{"formula": "gas-phase reaction Al(acac)3 → Al(acac)2 + acac", "case": "acac: acetylacetonato", "xc": "PBE0-D3(BJ)", "Al-O bond length to the leaving ligand in the reactant [Å]": 1.886, "overall Wiberg-Mayer bond order between the leaving ligand and the rest of the complex": 0.84, "Bader charge of the leaving ligand in the reactant [e]": -0.86, "unrelaxed electronic dissociation energy [kJ mol⁻¹]": 617}
{"formula": "the gas-phase reaction Al(dmamp)3 → Al(dmamp)2 + dmamp", "case": "dmamp: 1-dimethylamino-2-methyl-2-propoxo", "xc": "PBE0-D3(BJ)", "Al-O bond length to the leaving ligand in the reactant [Å]": 1.719, "Al-N bond length to the leaving ligand in the reactant [Å]": 4.465, "overall Wiberg-Mayer bond order between the leaving ligand and the rest of the complex": 0.68, "relaxed force constant of the cleaved bond, before cleavage [N/m]": 322, "Bader charge of the leaving ligand in the reactant [e]": -0.86, "unrelaxed electronic dissociation energy [kJ mol⁻¹]": 507}
{"formula": "gas-phase reaction AlF3(thf) → AlF3 + THF", "case": "thf: tetrahydrofuran", "xc": "PBE0-D3(BJ)", "Al-O bond length to the leaving ligand in the reactant [Å]": 1.881, "overall Wiberg-Mayer bond order between the leaving ligand and the rest of the complex": 0.38, "relaxed force constant of the cleaved bond, before cleavage [N/m]": 166, "Bader charge of the leaving ligand in the reactant [e]": 0.04, "unrelaxed electronic dissociation energy [kJ mol⁻¹]": 202}
{"formula": "gas-phase reaction AlH3(thf) → AlH3 + THF", "case": "thf: tetrahydrofuran", "xc": "PBE0-D3(BJ)", "Al-O bond length to the leaving ligand in the reactant [Å]": 1.966, "overall Wiberg-Mayer bond order between the leaving ligand and the rest of the complex": 0.36, "relaxed force constant of the cleaved bond, before cleavage [N/m]": 110, "Bader charge of the leaving ligand in the reactant [e]": -0.01, "unrelaxed electronic dissociation energy [kJ mol⁻¹]": 131}
{"formula": "gas-phase reaction Al(NMe2)(OiPr)2 → Al(NMe2)(OiPr) + OiPr", "xc": "PBE0-D3(BJ)", "Al-O bond length to the leaving ligand in the reactant [Å]": 1.686, "overall Wiberg-Mayer bond order between the leaving ligand and the rest of the complex": 0.80, "relaxed force constant of the cleaved bond, before cleavage [N/m]": 402, "Bader charge of the leaving ligand in the reactant [e]": -0.84, "unrelaxed electronic dissociation energy [kJ mol⁻¹]": 479}
{"formula": "gas-phase reaction AlCl(OiPr)2 → AlCl(OiPr) + OiPr", "xc": "PBE0-D3(BJ)", "Al-O bond length to the leaving ligand in the reactant [Å]": 1.674, "overall Wiberg-Mayer bond order between the leaving ligand and the rest of the complex": 0.80, "relaxed force constant of the cleaved bond, before cleavage [N/m]": 416, "Bader charge of the leaving ligand in the reactant [e]": -0.83, "unrelaxed electronic dissociation energy [kJ mol⁻¹]": 472}
{"formula": "gas-phase reaction AlMe2(OSiH3) → AlMe2 + OSiH3", "xc": "PBE0-D3(BJ)", "Al-O bond length to the leaving ligand in the reactant [Å]": 1.695, "overall Wiberg-Mayer bond order between the leaving ligand and the rest of the complex": 0.77, "relaxed force constant of the cleaved bond, before cleavage [N/m]": 394, "Bader charge of the leaving ligand in the reactant [e]": -0.87, "unrelaxed electronic dissociation energy [kJ mol⁻¹]": 566}